Simulation summary

Within PBEsol on HSE06 geometries, F on C's site in C in Fd-3m (charge -2, spin 1/2, about Cs symmetry, nucleus: C with 3 C at 1.46 to 1.48 Å, with the most spin) is found to have an isotropic ¹³C hyperfine coupling a of 107 MHz, an axial ¹³C hyperfine coupling b (A∥ = a + 2b) of 49.6 MHz and a net spin on the atom (in its Voronoi cell) of 0.414 electrons.
Within r2SCAN on r2SCAN+rVV10 geometries, an N atom (bonded to 3 Si, and to Cu of the surface) of intact adsorbed trisilylamine on adsorbate-free Cu (111) facet (surface coverage 1.14 nm⁻²) is found to have a Bader charge of N (ground state) of -2.26 e, a Bader charge of N (with the core hole, counting its charge) of -1.75 e and an adsorbate's gain of Bader electrons with the core hole (which overstates the charge transfer) of 0.75.
the CH3NC(CH3)(O)NCH2 adsorbate on Co(0001) was studied in rev-vdW-DF2, where its C-C bond length within the adsorbate equals 1.52 Å and its C-O bond length within the adsorbate equals 1.35 Å.
the reaction cyclo[CH2CH2CHCHCH]* → CpH* + H* on Co/Si-terminated CoSi(100) was studied in RPBE//rev-vdW-DF2, where its activation barrier from the adsorbed reactant equals 1.14 eV.
Within harmonic transition-state theory on rev-vdW-DF2, the reaction Ni(tmeda)(CH3)Cl* + H* → Ni(tmeda)Cl* + CH4* on Al/Ni-terminated NiAl(110) (tmeda: tetramethylethylenediamine) (remark: this method missed its lab check on barriers) is found to have a log10 of the backward rate constant in s⁻¹ (300 °C, per site at unit coverages) of 0.7.
Within DFT-r2SCAN, CoSi2 (cobalt disilicide) in Fm-3m (CaF2 prototype, tensile axis ∥ [210], all other σ_ij = 0) (remark: past the first instability in r2SCAN) is found to have a transverse strain (along [001], at 12.5% tensile strain) of -4.7 %, a transverse strain (along [001], at 15% tensile strain) of -5.4 %, a transverse strain (along [001], at 17.5% tensile strain) of -6.1 %, a transverse strain (along [001], at 20% tensile strain) of -6.6 %, a transverse strain (along [001], at 22.5% tensile strain) of -7.0 % and a transverse strain (along [001], at 25% tensile strain) of -7.4 %.
Within r2SCAN-D4//ωB97X-D3(BJ), the gas-phase dissociative electron attachment e⁻ + Y(MeCp)3 → Y(MeCp)2⁻ + MeCp (remark: not checked against measurements) is found to have a thermochemical threshold energy at 0 K of 3.34 eV.
F adatom overlayer on Al/Rh-terminated RhAl(110) (in-plane cell area 1.01 nm²) was studied in rev-vdW-DF2 (remark: not checked against measurements; the surface itself rearranges; may be far too high, as forms that rebuild the surface were set aside), where its mean formation energy per adsorbate (11.9 per nm², against F2(g)) equals -3.54 eV.
Within r2SCAN + harmonic transition-state theory, an O vacancy near the interface of amorphous HfO2 on amorphous In3GaZn2O8 (1.2 Å into the amorphous HfO2 from interface 2, total charge +1, reaction: H in the O vacancy → the vacancy + H on a nearby anion) (remark: one path at one site in one model; only H's modes are counted; no tunnelling; not checked against measurements) is found to have a kinetic isotope effect on the forward rate, hydrogen over deuterium (at 125 °C) of 1.9 and a kinetic isotope effect on the forward rate, hydrogen over deuterium (at 400 °C) of 1.6.
Within DFT-r2SCAN, an O atom (bonded to 1 In, 1 Ga and 1 Zn at 1.80 to 2.14 Å) in amorphous InGaZnO4 with a low mass density of 5.53 g cm⁻³ (pristine, quenched model 1) (remark: such values missed their lab check; a learned potential made the glass) is found to have a quadrupole coupling C_Q of ¹⁷O of 5.01 MHz and a field-gradient asymmetry η of 0.85.
Li on Al's site in Al3Sc in Pm-3m (rich limits set by the pure elements or spontaneous vacancies, ignoring other compounds) was studied in optB86b-vdW on r2SCAN geometries (remark: not checked against measurements), where its solution energy (Al-rich, Li from bulk Li) equals 0.25 eV and its solution energy (Sc-rich, Li from bulk Li) equals -0.39 eV.
Within optB88-vdW//rev-vdW-DF2, the reaction WOCl4(g) + 4 SiH2Cl2(g) → WSi2(s) + SiCl4(g) + SiCl3OH(g) + H2(g) + 5 HCl(g) (remark: this method missed its lab check, putting depositions too far uphill) is found to have an electronic reaction energy of 0.71 eV, a reaction free energy with each gas at 1 bar (200 °C) of -0.79 eV, a reaction free energy with each gas at 1 bar (300 °C) of -1.10 eV and a reaction free energy with each gas at 1 bar (400 °C) of -1.41 eV.
charge-compensated Lu-doped HfO2, space group Pbcn (No. 60), 6.25% cation-site doping, 1.56% of O sites vacant (0 GPa, Hf30Lu2O63 quasirandom supercell, single configuration) was studied in r2SCAN+rVV10, where its mean Bader charge of Lu equals 2.22 e, its mean Bader charge of Hf equals 2.73 e and its mean Bader charge of O equals -1.37 e.
Within ωB97M-V//ωB97X-D3(BJ), the gas-phase conversion of MoOF4 to MoOClF3 via protonolysis by HCl with release of HF (remark: this method missed its lab check on transition metals' reaction enthalpies) is found to have a reaction enthalpy at 298 K of 23.6 kJ/mol, a Gibbs energy of reaction at 100 °C and 1 bar of 20.1 kJ/mol, a Gibbs energy of reaction at 200 °C and 1 bar of 19.2 kJ/mol, a Gibbs energy of reaction at 300 °C and 1 bar of 18.2 kJ/mol and a Gibbs energy of reaction at 400 °C and 1 bar of 17.3 kJ/mol.
Within r2SCAN+rVV10, a free-standing (112) film of 8 cation layers cut from tetragonal (P42/nmc) HfO2 (indexed on a 3.6 × 3.6 × 5.2 Å cell, with 4 H2O taken up on each face per 36 Å² cell) (remark: not checked against measurements; it may have no barrier to the lower form; only metastable) is found to have a surface stress along the cell's 5.04 Å edge (positive if tensile) of -1.94 N/m, a surface stress perpendicular to the cell's 5.04 Å edge (positive if tensile) of 0.25 N/m and a magnitude of the shear surface stress along the cell's 5.04 Å edge of 1.07 N/m.
Within DFT-HSE06, Ce-substituted Pca2₁ HfO2, 12.5% of cation sites (0 GPa, Hf28Ce4O64 quasirandom supercell, single configuration) (remark: not checked against measurements) is found to have a mean optical permittivity of 4.57.
Within PBE0-D3(BJ) on r2SCAN+rVV10 geometries, the reaction Si-H + H2O → Si-OH + H2 of one molecule with one Si-H bond in Si44N62H26 model of a-SiN:H with 20% hydrogen content (one 1.48 Å bond sampled as typical, leaving H initially bonded to 1 Si, attacked Si lying 1.48 Å from its H neighbour and 1.73, 1.74 and 1.81 Å from its three N neighbours) (remark: not checked against measurements; the glass is a bond-switching model) is found to have an energy of the molecule beside the bond before it reacts (relative to the free gas and the empty glass) of -0.65 eV.
Within RPBE//rev-vdW-DF2, Al(CH3)3Cl(ads) → Al(CH3)3(ads) + Cl(ads) on Al-terminated RuAl(100) (remark: an adsorbate has partly split; the top lies below the separated reactants or products) is found to have an activation barrier from the adsorbed reactant of -0.02 eV.
cyclo[CCH2CH(O)CHCHCH]* + * → cyclo[CCHCH(O)CHCHCH]* + H* over Mo(110) was studied in optB88-vdW//rev-vdW-DF2 (remark: the same calculation in rev-vdW-DF2 missed its lab check), where its activation barrier from the adsorbed reactant equals 0.54 eV.
Within transition-state theory on RPBE with r2SCAN+rVV10's prefactor, an isolated Mo adatom at the A step of stepped Ir(111) (square microfacet) (remark: the same calculation in r2SCAN+rVV10 missed its lab check on barriers) is found to have a rate per path of descending the step by a hop (25 °C) of 0.0033 s⁻¹, a rate per path of descending the step by a hop (100 °C) of 3.6 s⁻¹, a rate per path of descending the step by a hop (250 °C) of 11000 s⁻¹ and a rate per path of descending the step by a hop (400 °C) of 900000 s⁻¹.
Within DFT-r2SCAN, N diffusing interstitially in zinc-blende aluminum arsenide in F-43m (path: the lowest for long-range travel, charge -1) (remark: not checked against measurements) is found to have a migration barrier at a hydrostatic volume change of -1.5% of 1.581 eV, a migration barrier at a hydrostatic volume change of +1.5% of 1.626 eV, a migration barrier at -2% biaxial strain in the (001) plane in the most favourable orientation of 1.632 eV, a migration barrier at +2% biaxial strain in the (001) plane in the most favourable orientation of 1.565 eV, a migration barrier at -1% strain under uniaxial stress along [110] in the most favourable orientation of 1.594 eV and a migration barrier at +1% strain under uniaxial stress along [110] in the most favourable orientation of 1.580 eV.
Within ωB97M-V/C-PCM//B3LYP-D4, the aqueous cleavage of the Si-O bond of Si(OSiH3)2(CH3)-OSiH3 (a cluster model of a low-k organosilicate) by HF with acetic acid (3 further explicit waters, etchant at 1 mol/L, its parts already together, associative path) (remark: this method missed its lab check) is found to have a Gibbs energy of the reactant complex relative to the separated reactants (25 °C) of 37.0 kJ/mol, a Gibbs energy of the first transition state relative to the separated reactants (Si-F forms and 2 H transfers, 25 °C) of 82.1 kJ/mol, a Gibbs energy of the first intermediate relative to the separated reactants (adduct, 25 °C) of 74.8 kJ/mol, a Gibbs energy of the second transition state relative to the separated reactants (H transfer, 25 °C) of 79.2 kJ/mol, a Gibbs energy of the second intermediate relative to the separated reactants (adduct, 25 °C) of 57.7 kJ/mol and a Gibbs energy of the product complex relative to the separated reactants (25 °C) of 31.6 kJ/mol.
Sb replacing Se (Sb_Se) in zinc-blende ZnSe in F-43m was studied in r2SCAN with HSE06 band edges + a polaron self-interaction correction (remark: may be too deep; the host's gap may be too narrow; this method missed its lab check), where its transition level above valence band (0/-1) equals 1.11 eV and its transition level below conduction band (0/-1) equals 1.31 eV. In the lab, ZnSe (F-43m) shows a defect level above the valence band of 1.3 eV (for Sb, acceptor).
An O atom (bonded to 2 Ga at 1.83 to 1.84 Å) in amorphous multicomponent oxide with In, Ga and Zn cations in a mole ratio of 1:3:2 (pristine, quenched model 3) was studied in LAK on r2SCAN geometries (remark: such values missed their lab check; a learned potential made the glass), where its quadrupole coupling C_Q of ¹⁷O equals 4.12 MHz.
wurtzite AlN doped with 8.33% Y on the cation sites ((0001) thin film under -3% biaxial strain, one quasirandom Al44Y4N48 supercell) was studied in DFT (LDA) (remark: the same calculation in r2SCAN+rVV10 missed its lab check), where its electromechanical coupling kt² equals 4.3 %.
oxygen vacancy in TiN(001)/amorphous Ta2O5/TiN(001) capacitor stack with 5.2 nm⁻² of additional oxygen (interface #2, 1.9 Å from the electrode's outermost atomic layer, first shell of 1 Ta and 1 Ti, 8.6×10¹³/cm²) was studied in DFT-PBEsol (remark: one site in one model; only metastable here; not checked against measurements), where its formation energy at the electrode's Fermi level (against O2 molecules) equals 2.75 eV, its scavenging energy to move this site's O into the electrode (negative if favourable) (on an inner site of the electrode's N, which is pushed towards the interface or into it) equals 2.74 eV, its scavenging energy to move this site's O into the electrode (negative if favourable) (in a vacancy of N that the electrode already has) equals -1.62 eV and its energy to move this site's O to the nearer interface (negative if favourable) equals 0.46 eV.
the gas-phase reaction Al(CH3CH(CH2)CH3)3 → Al(CH3CH(CH2)CH3) + CH3CH(CH3)CH2CH2CH(CH3)CH3 was studied in r2SCAN+rVV10//PBE0-D3(BJ) (remark: not checked against measurements), where its reaction enthalpy at 298 K equals 157.7 kJ/mol.
Within DFT-r2SCAN, a N interstitial defect (N_i) in ferroelectric LN (remark: this charge state isn't settled) is found to have a distance from the N atom to its nearest neighbour, O (charge +5) of 1.27 Å, a distance from the N atom to its nearest neighbour, O (charge +2) of 1.34 Å, a distance from the N atom to its nearest neighbour, O (charge 0) of 1.32 Å, a distance from the N atom to its nearest neighbour, O (charge -1) of 1.43 Å and a distance from the N atom to its nearest neighbour, Li (charge -3) of 2.06 Å.
Zr3Al2 in P42/mnm was studied in rev-vdW-DF2, where its highest phonon frequency, without LO-TO splitting equals 385 cm-1, its zero-point energy equals 0.035 eV/atom and its vibrational entropy at 298 K per mole of formula units equals 160.0 J/(mol K).
gaseous GeCl3(OPh) (name: trichloro(phenoxy)germane) was studied in ωB97M-V//ωB97X-D3(BJ) (remark: not checked against measurements), where its vertical ionization energy equals 9.00 eV, its adiabatic ionization energy equals 8.32 eV, its vertical electron affinity equals 0.29 eV, its adiabatic electron affinity equals 1.81 eV and its anion vertical detachment energy equals 3.52 eV.
Within LAK on r2SCAN geometries, a Zn atom (bonded to 3 O; to 4 O without the defect; 2.32 Å from the defect) at an O vacancy holding one H (charge -1; as H on metal; the missing O was bonded to 1 Ga and 3 Zn; nearest metals Zn at 1.7 Å, Zn at 1.8 Å, Zn at 2.3 Å, Ga at 2.8 Å and In at 3.5 Å) in amorphous multicomponent oxide with In, Ga and Zn cations in a mole ratio of 1:2:1 (remark: such values missed their lab check; a learned potential made the glass; metals trap two of the electrons, and in HSE06 such forms are almost never as stable as charge +1) is found to have a quadrupole coupling C_Q of ⁶⁷Zn of -50.8 MHz.
Within HSE06-D3(BJ) on r2SCAN+rVV10 geometries, a 3-layer MoS2 slab with the stacking sequence AbA-CaC-AbA (registry given bottom first, anions in caps) (remark: not checked against measurements) is found to have an electrostatic potential step (vacuum above minus below) of 0.0 mV and an out-of-plane 2D polarization (positive upward) of 0.000 pC/m.